Computed values

Crystal	Space group	Method	Remark	Result
LaTaON2	Fmmm	r2SCAN+SOC	The undoped crystal's own electrons and holes change the coefficient by 10 μV/K or more up to 10¹⁹ per cm³ at 900 K, and the second set's often at heavier doping and lower temperature too. Those values hang on the gap, and on giving electrons and holes the same relaxation time. r2SCAN usually makes a gap too narrow. HSE06 gives these bands a gap of 1.60 eV	undoped conductivity over relaxation time (600 K) 0.00098 ×10¹⁸ per Ω m s; undoped conductivity over relaxation time (900 K) 0.046 ×10¹⁸ per Ω m s
Ba3SiO	Imma	r2SCAN+SOC	The undoped crystal's own electrons and holes change the coefficient by 10 μV/K or more up to 10¹⁸ per cm³ at 300 K, up to 10¹⁹ at 600 K and up to 10²⁰ at 900 K, and the second set's often at heavier doping and lower temperature too. Those values hang on the gap, and on giving electrons and holes the same relaxation time. r2SCAN usually makes a gap too narrow. HSE06 gives these bands a gap of 0.34 eV	undoped conductivity over relaxation time (c, 300 K) 0.029 ×10¹⁸ per Ω m s; undoped conductivity over relaxation time (c, 600 K) 0.53 ×10¹⁸ per Ω m s; undoped conductivity over relaxation time (c, 900 K) 1.9 ×10¹⁸ per Ω m s
PbFCl-type HoSF	-	r2SCAN+SOC	-	undoped conductivity over relaxation time (900 K) 0.00020 ×10¹⁸ per Ω m s
Ba4BiAsO	I4mm	HSE06+SOC	-	undoped conductivity over relaxation time (a, 600 K) 0.0043 ×10¹⁸ per Ω m s; undoped conductivity over relaxation time (a, 900 K) 0.073 ×10¹⁸ per Ω m s; undoped conductivity over relaxation time (c, 600 K) 0.00066 ×10¹⁸ per Ω m s; undoped conductivity over relaxation time (c, 900 K) 0.010 ×10¹⁸ per Ω m s
CaMgSi	Pnma	HSE06+SOC	-	undoped conductivity over relaxation time (300 K) 0.0075 ×10¹⁸ per Ω m s; undoped conductivity over relaxation time (600 K) 0.35 ×10¹⁸ per Ω m s; undoped conductivity over relaxation time (900 K) 1.6 ×10¹⁸ per Ω m s
Zn2TeSe	Cm	r2SCAN+SOC	-	undoped conductivity over relaxation time (best conducting, 900 K) 0.00047 ×10¹⁸ per Ω m s; undoped conductivity over relaxation time (second, 900 K) 0.00040 ×10¹⁸ per Ω m s; undoped conductivity over relaxation time (third, 900 K) 0.00036 ×10¹⁸ per Ω m s
Be2SnSiP4	I-4	HSE06+SOC	-	undoped conductivity over relaxation time (a, 900 K) 0.00030 ×10¹⁸ per Ω m s; undoped conductivity over relaxation time (c, 900 K) 0.00019 ×10¹⁸ per Ω m s
Ag2GeO3	Cmc21	HSE06+SOC	-	undoped conductivity over relaxation time (600 K) 6.1e-05 ×10¹⁸ per Ω m s; undoped conductivity over relaxation time (900 K) 0.0057 ×10¹⁸ per Ω m s
TeSe3O	P1	r2SCAN+SOC	The undoped crystal's own electrons and holes change the coefficient by 10 μV/K or more up to 10¹⁸ per cm³ at 900 K, and the second set's often at heavier doping and lower temperature too. Those values hang on the gap, and on giving electrons and holes the same relaxation time. r2SCAN usually makes a gap too narrow. HSE06 gives these bands a gap of 1.97 eV	undoped conductivity over relaxation time (best conducting, 900 K) 0.0021 ×10¹⁸ per Ω m s; undoped conductivity over relaxation time (second, 900 K) 0.00093 ×10¹⁸ per Ω m s; undoped conductivity over relaxation time (third, 900 K) 0.00059 ×10¹⁸ per Ω m s
LaTiAsO2	Cmcm	HSE06+SOC	-	undoped conductivity over relaxation time (300 K) 1.3 ×10¹⁸ per Ω m s; undoped conductivity over relaxation time (600 K) 4.7 ×10¹⁸ per Ω m s; undoped conductivity over relaxation time (900 K) 9.3 ×10¹⁸ per Ω m s
LiIrSn4	I4/mcm	r2SCAN+SOC	The undoped crystal's own electrons and holes change the coefficient by 10 μV/K or more up to 10²¹ per cm³ at 300 K, up to 10²¹ at 600 K and up to 10²¹ at 900 K, and the second set's often at heavier doping and lower temperature too. Those values, of which some even have their sign reversed, hang on the overlap, and on giving electrons and holes the same relaxation time. HSE06 gives these bands no gap	undoped conductivity over relaxation time (a, 300 K) 61 ×10¹⁸ per Ω m s; undoped conductivity over relaxation time (a, 600 K) 65 ×10¹⁸ per Ω m s; undoped conductivity over relaxation time (a, 900 K) 70 ×10¹⁸ per Ω m s; undoped conductivity over relaxation time (c, 300 K) 220 ×10¹⁸ per Ω m s; undoped conductivity over relaxation time (c, 600 K) 270 ×10¹⁸ per Ω m s; undoped conductivity over relaxation time (c, 900 K) 310 ×10¹⁸ per Ω m s
SmAlGe	I41md	r2SCAN+SOC	The undoped crystal's own electrons and holes change the coefficient by 10 μV/K or more up to 10²⁰ per cm³ at 300 K, up to 10²⁰ at 600 K and up to 10²¹ at 900 K, and the second set's often at heavier doping and lower temperature too. Those values, of which some even have their sign reversed, hang on the overlap, and on giving electrons and holes the same relaxation time. r2SCAN can close a real gap. In the DFT code and without spin-orbit coupling, HSE06 gives these bands no gap	undoped conductivity over relaxation time (300 K) 25 ×10¹⁸ per Ω m s; undoped conductivity over relaxation time (600 K) 37 ×10¹⁸ per Ω m s; undoped conductivity over relaxation time (900 K) 55 ×10¹⁸ per Ω m s